Calculated properties

When the band of the bend of SiH bonded to three Si (2 modes per cell) at the reacting site before the step Cl* + H* → HCl(g) (at the two atoms of one dimer (Si-Cl and Si-H)) on 2×1 Si(001) surface (clean except at the reaction site) (A_cell = 2.4 nm²) is calculated with r2SCAN+rVV10 (remark: not checked against measurements), the surface-normal component of the infrared intensity per cell is 0.7 km/mol.